First-principles data

crystal & space group & case & method & electronic DOS in a window of about ±0.4 eV centered on the Fermi energy [states/eV per atom] \\
\hline
Sc2Pt5Zn & Pbam & - & r2SCAN & 0.151 \\
As1 Sc2 Se1 & P4/mmm & neutral Ar interstitial, 32-atom cell & r2SCAN & 0.406 \\
Pd-Sn compound Pd$_{7}$Sn & Fm$\bar{3}$m & As on the Sn site, 1 in 4 & HSE06 & 0.721 \\
Au$_{4}$InBiSb$_{2}$ (gold indium bismuth antimonide) & I4/mmm & neutral In-on-Bi antisite, 32-atom cell & HSEsol & 0.406 \\
C3 N1 S4 Y8 & R$\bar{3}$m & neutral interstitial Y, 32-atom cell & r2SCAN & 0.210 \\
Ca-Au-In-Al compound Ca$_{2}$Au$_{3}$InAl$_{4}$ & P$\bar{4}$m2 & - & rVV10 & 0.405 \\
Ag7Cu & P4/mmm & neutral B interstitial, 32-atom cell & r2SCAN & 0.267 \\
Ti-Pd-Zn compound Ti$_{4}$Pd$_{4}$Zn & I4/mmm & neutral Pd vacancy, 27-atom cell & PBEsol & 0.967 \\